Simulation summary

Within PBEsol, a neutral Y vacancy (site 2 of 2) in YScAlN3 [P1] (24-atom cell) (remark: doubtful: it relaxed to a cell whose proportions differ from the given one's by over 8%) is found to have a net spin magnetization integrated over the cell of 0.747 μB and a largest on-site spin moment of 0.120 μB.